Within rev-vdW-DF2//r2SCAN+rVV10, an inhibitor layer of pyrrole (bound by pyrrole → C4H4N* + ½ H2) on bare TiN(100) surface (in-plane cell area 1.78 nm²) (remark: r2SCAN+rVV10 missed its lab check on layers' densities and losses) is found to have a reaction energy per added molecule (from 3.9 to 4.5 per nm²) of 0.07 eV.

Within RPBE on r2SCAN geometries, the complex stacking fault lying in the (111) plane of Cu3Au [Pm-3m] (one half-crystal displaced by 1/6[11-2] relative to the other) (remark: the same calculation in r2SCAN missed its lab check) is found to have a fault energy of 120 mJ/m².

One H2 molecule in glassy Ta2O5 (at the bottleneck of one simulation cell, within a ring of 5 Ta and 5 O, centered 1.83 Å from the nearest atom of the unperturbed glass, shortest contact H···O 2.14 Å) was studied in PBE0-D3(BJ) on r2SCAN+rVV10 geometries (remark: not checked against measurements; a learned potential made the glass), where its barrier to permeation (highest point of the easiest path through the glass, relative to the free gas) equals 0.24 eV and its barrier to diffusion (highest point of the easiest path through the glass, relative to the lowest site) equals 0.41 eV.

Heusler Cu2ZrAl was studied in GGA-PBEsol (remark: not checked against measurements), where its Fermi surface area summed over both spins equals 25.2 Å⁻², its mean Fermi velocity equals 7.10 ×10⁵ m/s and its density of states at the Fermi level equals 0.325 states/(eV atom).

Within r2SCAN+rVV10 with PBEsol's Born charges and ε∞, a rutile TiO2/SnO2 (101) superlattice (1 and 1 cation planes in turn, stress-free, space group Pc, the ideal rutile cell's axes, single domain at 0 K and fixed strain) (remark: this method missed its lab check; the cell is polar, so this may be a frozen ferroelectric's response; undoped rutile TiO2 comes out much too soft) is found to have a permittivity between fields of ±1 MV/cm (normal to the layers) of 22.9, a polarization induced by 1 MV/cm (normal to the layers) of 1.94 μC/cm² and an energy density stored at 1 MV/cm (normal to the layers) of 0.97 J/cm³.

Within r²SCAN, an O atom (neighbours Zn at 1.96 Å (which has 4 O), In at 2.04 Å (6 O), In at 2.09 Å (6 O); 2.54 Å from the defect) at interstitial H (charge -1; as H on metal; nearest metals Ga at 1.7 Å, Zn at 1.8 Å, Ga at 2.5 Å, In at 2.9 Å and In at 3.2 Å) in amorphous InGaZnO4 quenched at 3 K/ps (remark: such values missed their lab check; a learned potential made the glass; usually not the lowest form at this charge) is found to have a quadrupole coupling C_Q of ¹⁷O of 4.41 MHz and a field-gradient asymmetry η of 0.31.

Within r2SCAN-D4//ωB97X-D3(BJ), FeI(CO)⁺ formation from gas-phase FeI2(CO) (e⁻ + FeI2(CO) → FeI(CO)⁺ + I + 2e⁻) (remark: not checked against measurements; includes a large, rough spin-orbit shift) is found to have a thermochemical threshold energy at 0 K of 10.53 eV.

Within r2SCAN+rVV10, silicon-doped wurtzite Al0.75Sc0.25N (6.25% of the cation sites) with 2.08% compensating cation vacancies (film orientation (0001), +2% biaxial strain, single quasi-random Al32Sc12Si3N48 supercell, mono-domain) (remark: this method missed its lab check) is found to have a piezoelectric constant d33,f of a clamped film (along its normal) of 14.73 pm/V.

Within r2SCAN+rVV10 on r2SCAN geometries, one impact of a neutral 35 eV Ar atom on monoclinic HfO2(-111) after fluorination to a coverage of 18.3 F/nm² (incident along the normal, aimed at a point 0.1 Å from the highest Hf atom, on a line that passes 0.54 Å from F 1.8 Å above the top and 0.10 Å from Hf at the top, slab at 0 K, at the moment of the greatest force on the projectile) (remark: not checked against measurements; one trajectory, not a mean) is found to have a potential energy (relative to the slab at rest and the projectile far away) of 12.04 eV.

wurtzite ZnO with uncompensated vacancies on 6.25% of the O sites (stress-free, Zn48O45 cell, uniform polarization reversal through the layered hexagonal structure) was studied in r2SCAN+rVV10 (remark: this method missed its lab check; real films switch at far lower fields), where its intrinsic coercive field from the path's steepest slope (forward) equals 18.9 MV/cm and its intrinsic coercive field from the path's steepest slope (backward) equals 18.9 MV/cm.

thermal Ir ALD on Ir(111) using Ir(EtCp)(CO)2 followed by O2 (doses: 10 Pa for 2 s then 100 Pa for 10 s, with 5 s purges) was studied in a mean-field microkinetic model on r2SCAN+rVV10//rev-vdW-DF2 (worse than guessing on published processes) (remark: this model missed its lab check; the precursor already loosens a ligand as it lands; the model has no sink for the precursor's carbon, so any that stays limits growth; no sign that the precursor is stable; near this end, may be a numerical spike), where its highest temperature of the ALD window (scanned from 50 to 400 °C) equals 400 °C.

the aqueous-phase conversion of Ge(OH)3(OGe(OH)3) and H2SO4 into S(O)2(OH)(OGe(OH)3) and Ge(OH)4 (1 M undissociated species in pure water, implicit solvent only) was studied in ωB97M-V/SMD//B3LYP-D4 (remark: checked against only a few measurements), where its Gibbs energy of reaction at 25 °C equals -2.1 kJ/mol and its electronic energy of reaction equals 1.5 kJ/mol.

Within r2SCAN-D4//ωB97X-D3(BJ), the electron-induced ion-pair dissociation of gaseous YCl3(OH2) into H2O⁺ and YCl3⁻ (remark: not checked against measurements) is found to have a thermochemical threshold energy at 0 K of 11.94 eV.

Within r2SCAN+rVV10, polar orthorhombic (Pca21) ZrO2 with N on 3.12% of the anion sites and H on 3.12% of the anion sites (no external stress, supercell composition Zr32O60N2H2) is found to have a density of 5.971 g/cm³ and an effective polar phonon frequency of 317 cm-1.

Within r²SCAN, interstitial B in Rh [Fm-3m] (under 1 bar each of B2H6 and H2, if no compound forms) (remark: this method missed its lab check on heats of solution; beyond the dilute limit, so only a formal value) is found to have a log10 of the solubility in B atoms per host atom (100 °C) of 8.8, a log10 of the solubility in B atoms per host atom (400 °C) of 7.2 and a log10 of the solubility in B atoms per host atom (800 °C) of 6.5.

Within transition-state theory on r2SCAN+rVV10, bis(cyclopentadienyl)dihydridomolybdenum adsorbed on clean Co(0001) (A = 0.84 nm², P = 10 Pa) (remark: crowded by its periodic images; the adsorbed molecule has a nearly broken bond) is found to have a log10 of the equilibrium fractional coverage by the intact molecule, ignoring reactions (250 °C) of 0.0.

The reaction Ta(NtBu)(NMe2)3 → TaC10H27N4* (in which the surface's N-Si bond parts; Ta(NtBu)(NMe2)3 = (tert-butylimido)tris(dimethylamido)tantalum) on amorphous Si3N4 film surface with NH2 and NH site densities of 4.3 and 4.3 nm⁻², respectively (in-plane cell area 1.16 nm²) was studied in rev-vdW-DF2//r2SCAN+rVV10 (remark: not checked against measurements; its edge-sharing tetrahedra may be unusually reactive; one patch of a glass that a learned potential made; other bonds change too; the slab has a lower form), where its reaction energy (from the separated reactants to the adsorbed products) equals -1.40 eV.

WF3/t-WSi2(112) (Si-terminated) was studied in RPBE//rev-vdW-DF2 (remark: the same calculation in rev-vdW-DF2 missed its lab check; some starts fell apart, so it may be short-lived), where its adsorption energy (negative if bound) equals -2.87 eV and its formation energy (against W(s), HF(g) and H2(g)) equals -1.05 eV.

Within r2SCAN+rVV10, AlCl3 adsorbed on bare TiC(100) (coverage 0.82 per nm², intact) (remark: this method missed its lab check) is found to have an adsorption energy (against half a free Al2Cl6 molecule) of -1.85 eV.

Within r2SCAN ΔSCF on r2SCAN+rVV10 geometries, a surface O atom (bonded to Zn, and to Si of the adsorbate; 0.1 Å above the adsorbate-free surface's top heavy atom) beside the adsorbed product of the step O-H* + SiMe3(NMe2) → O-SiMe3* + HNMe2 on (0001)-oriented wurtzite-phase ZnO, surface-hydroxylated to 5.6 bridging OH groups/nm² (coverage = 0.92/nm2) (remark: its lab check passed, but had no case like this; the slab has an unscreened polarization field; the slab's own field lowers the top's lines by roughly 0.2 eV against the substrate's; the product may have lower forms) is found to have a core-level O 1s binding energy (from the vacuum level of the adsorbate-free surface, calibrated to one measured line) of 533.70 eV, a core-level O 1s binding-energy shift (relative to the substrate's own line) of 0.43 eV and an initial-state part of the O 1s shift (relative to the substrate's own line) of -0.10 eV.

the gas-phase dissociation IrCp(C2Me2)(CO) → IrCp(CO) + MeC≡CMe (C2Me2: 2-butyne) was studied in B2GP-PLYP-D3(BJ)//ωB97X-D3(BJ) (remark: not checked against measurements; a ground state's spin is unsure), where its bond dissociation energy at 0 K equals 2.81 eV.

Within r²SCAN, Mn on Ge's site in diamond-cubic Ge [Fd-3m] (net spin 3 μB at charge 0 and 4 μB at charge -1) (remark: may be a broken-symmetry spin state; depends on the cell's size; such values missed their lab check) is found to have an emission width at 0 K (hole capture at charge -1) of 0.04 eV.

Within HSE06-D3(BJ)//r2SCAN+rVV10 with a CCSD(T) cluster correction, the reaction O-SiI3* + H → O-SiI2* + HI (ligand's removal by a hydrogen atom; following O-H* + SiI4 → O-SiI3* + HI; the grafted Si is bonded to one O of the surface) on α-cristobalite SiO2(101) slab with 4.9 single Si–OH groups per square nanometer of surface (A_cell = 1.63 nm²) (remark: not checked against measurements) is found to have a reaction energy (from the separated reactants to the separated products) of -0.03 eV, a reaction energy (from the separated reactants to the adsorbed products, before desorption) of -0.44 eV and a desorption energy of the gaseous product of 0.40 eV.

Within r2SCAN with semicore states, an O atom (bonded to 2 In and 1 Zn at 1.91 to 2.12 Å) in amorphous In-Ga-Zn oxide (In:Ga:Zn = 3:1:2) (defect-free, quenched sample 3) (remark: such values missed their lab check; a learned potential made the glass; the sign means little, as η is near 1) is found to have a quadrupole coupling C_Q of ¹⁷O of 3.04 MHz.